DFT results

formula; system; functional; remark; energy relative to AbbA BaC stacking [meV per unit cell]; interlayer spacing between the facing atomic planes [Å]; electrostatic potential step (vacuum above minus below) [mV]
antiparallel bilayer of CdI2-type ZnBr2 on GaSe with its upper layer shifted 5/6 of the cell's long diagonal from AbbA AcB stacking; sites lettered bottom to top, anions in capitals, strained to a common lattice, AbbA BaC at 1/3; r²SCAN+rVV10; not checked against measurements; 36.69; 3.648; 47.9